## pyrrole adsorbed on hydroxylated α-Al2O3(0001), with 15.3 bridging OH per nm², non-dissociative adsorption, θ = 0.73 nm⁻²
r2SCAN+rVV10 results
deformation energy of the surface: 0.04 eV
deformation energy of the adsorbate: 0.02 eV
interaction term of the adsorption energy, with adsorbate and surface in their deformed geometries: -0.72 eV
nonlocal vdW term of the adsorption energy: -0.21 eV

## enol-Hacac adsorbed on clean GaAs(110), non-dissociative adsorption, θ = 0.74 nm⁻²
r2SCAN+rVV10 results
deformation energy of the surface: 0.15 eV
deformation energy of the adsorbate: 0.10 eV
interaction term of the adsorption energy, with adsorbate and surface in their deformed geometries: -1.34 eV
nonlocal vdW term of the adsorption energy: -0.36 eV

## MoOCl4 on dried a-SiO2, free OH density 1.4 × 10¹⁴ cm⁻², with strained, exposed Si, non-dissociative adsorption, θ = 0.69 nm⁻²
r2SCAN+rVV10 results
remark: one small patch, and a learned potential made the glass; the surface is metastable, as it has a lower form; at best metastable, as a reacted form is lower in r2SCAN+rVV10
deformation energy of the surface: 1.30 eV
deformation energy of the adsorbate: 0.67 eV
interaction term of the adsorption energy, with adsorbate and surface in their deformed geometries: -2.85 eV
nonlocal vdW term of the adsorption energy: -0.40 eV
ZPE change on adsorption: 0.03 eV
highest-frequency harmonic mode of the adsorbate: 1033 cm^-1

## GaMe3 adsorbed on bare anatase TiO2(101), non-dissociative adsorption, θ = 0.86 nm⁻²
r2SCAN+rVV10 results
deformation energy of the surface: 0.19 eV
deformation energy of the adsorbate: 0.23 eV
interaction term of the adsorption energy, with adsorbate and surface in their deformed geometries: -1.55 eV
nonlocal vdW term of the adsorption energy: -0.41 eV

## EtNH2 adsorbed on TiN(111), with a full layer of NH in the places of the next N, non-dissociative adsorption, θ = 1.08 nm⁻²
r2SCAN+rVV10 results
remark: an idealized termination
deformation energy of the surface: 0.04 eV
deformation energy of the adsorbate: 0.00 eV
interaction term of the adsorption energy, with adsorbate and surface in their deformed geometries: -0.44 eV
nonlocal vdW term of the adsorption energy: -0.24 eV

## SiH2(NEt2)2 adsorbed on bare CoSi2(111), ending in a Si-Co-Si trilayer, non-dissociative adsorption, θ = 0.91 nm⁻²
r2SCAN+rVV10 results
remark: partly dissociated, with a bond stretched by over 18%; at best metastable, as a reacted form is lower in r2SCAN+rVV10
deformation energy of the surface: 0.34 eV
deformation energy of the adsorbate: 5.01 eV
interaction term of the adsorption energy, with adsorbate and surface in their deformed geometries: -7.58 eV
nonlocal vdW term of the adsorption energy: -0.98 eV

## hexafluorobutadiene adsorbed on bare Si0.5Ge0.5(100), with buckled dimers (p(2×2)), non-dissociative adsorption, θ = 0.82 nm⁻²
r2SCAN+rVV10 results
remark: one random arrangement of the alloy
deformation energy of the surface: 0.58 eV
deformation energy of the adsorbate: 3.74 eV
interaction term of the adsorption energy, with adsorbate and surface in their deformed geometries: -6.94 eV
nonlocal vdW term of the adsorption energy: -0.37 eV

## AlCl3 on bare Si(111)-(2×2) featuring adatoms and rest atoms, non-dissociative adsorption, θ = 0.65 nm⁻²
r2SCAN+rVV10 results
deformation energy of the surface: 0.16 eV
deformation energy of the adsorbate: 0.62 eV
interaction term of the adsorption energy, with adsorbate and surface in their deformed geometries: -2.72 eV
nonlocal vdW term of the adsorption energy: -0.30 eV
ZPE change on adsorption: 0.01 eV
highest-frequency harmonic mode of the adsorbate: 507 cm^-1